Computed values

Be3 Hg1 Te6 Zn2 (space group Cm) / HSE06 / atomic volume: 26.5 Å³ per atom
V2 W1 (space group P-3m1) / r2SCAN / atomic volume: 14.1 Å³ per atom
Pd2 Pt6 Si1 (space group Immm) / PBEsol / atomic volume: 14.6 Å³ per atom
Al6 Cu5 Ni1 (space group Cmmm) / MACE-MPA-0 (machine-learned potential) / atomic volume: 12.9 Å³ per atom
Mg1 Se2 Si1 Te2 Tl2 (space group C2) / LDA / atomic volume: 26.7 Å³ per atom
Hf1 Sb1 Y1 (space group P4/nmm) / LDA / atomic volume: 23.6 Å³ per atom
Pd1 Pt1 Rh1 Ti1 (space group P-1) / HSE06 / atomic volume: 14.4 Å³ per atom
B1 P1 Ta4 (space group I422) / PET-MAD-S 1.6 (machine-learned potential) / atomic volume: 14.4 Å³ per atom